Calculated properties

[HSE06 on r2SCAN geometries] low-density amorphous InGaZnO4 (5.53 g/cm³), O atom (bonded to 3 In and 1 Zn; 2.91 Å from the defect) at an O vacancy holding one H (charge -1; as H on metal; the missing O was bonded to 3 In and 1 Ga; nearest metals Zn at 1.4 Å, In at 1.8 Å, In at 2.3 Å, Ga at 3.0 Å and Ga at 3.5 Å) (remark: such values missed their lab check; a learned potential made the glass; metals trap two of the electrons, and in HSE06 such forms are almost never as stable as charge +1; includes a lasting rearrangement of the glass): ¹⁷O C_Q = 3.76 MHz